At the HISS level, silver on the hafnium site in m-HfO2 (net spin 1 μB at charge +2 and 0 μB at charge +1, in a metastable form at charge +1) (remark: the host also self-traps holes; such values missed their lab check) shows a vertical photoionization energy (hole release from charge +2) of 2.06 eV.